Computed values

## CuZn2Al (Pmmn), (100) surface, 4.3 Å film
MACE-MPA-0 (machine-learned potential) results
surface energy γ: 0.64 J m⁻²

## Sr2Au (Pnnm), (001) surface, 11.2 Å film
BLYP results
remark: doubtful: it includes the strain energy of another functional's geometry
surface energy γ: 0.35 J m⁻²

## monoclinic CuAlSeTe (#9), (010) slab, 8.2 Å thick film
r2SCAN results
surface energy γ: 0.42 J m⁻²

## trigonal CsPbTlBr6 (cesium lead thallium bromide) (#149), (11-20) slab, 11.3 Å thick film
PBEsol results
surface energy γ: 0.10 J m⁻²

## tetragonal W-Mo compound W3Mo (#139), (100) slab, 4.5 Å thick film
PET-OMat-S (machine-learned potential) results
surface energy γ: 2.94 J m⁻²

## Fe2TlSe2 (I4/mmm), (100) surface, 3.6 Å film
HSE06 results
remark: doubtful: it includes the strain energy of another functional's geometry
surface energy γ: 0.38 J m⁻²

## rhombohedral GeSi6C (#160), (11-20) slab, 5.5 Å thick film
PBEsol results
surface energy γ: 1.15 J m⁻²

## cubic Ru-Pt-Zn-Al compound RuPtZnAl (#216), (110) slab, 12.7 Å thick film
HSE06 results
remark: doubtful: it includes the strain energy of another functional's geometry
surface energy γ: 2.13 J m⁻²

## rhombohedral CdHg2Zn2Te5 (cadmium mercury zinc telluride) (#160), (010) slab, 6.7 Å thick film
mBEEF results
remark: doubtful: it includes the strain energy of another functional's geometry
surface energy γ: 0.19 J m⁻²

## cubic Pd-Zn-In compound Pd2ZnIn (#225), (110) slab, 8.9 Å thick film
PBEsol results
surface energy γ: 1.14 J m⁻²

## orthorhombic Cs2CaClI3 (#71), (010) slab, 15.1 Å thick film
HSE06 results
surface energy γ: 0.12 J m⁻²

## monoclinic MgZnSi2O6 (#15), (110) slab, 12.9 Å thick film
HSE06 results
surface energy γ: 0.91 J m⁻²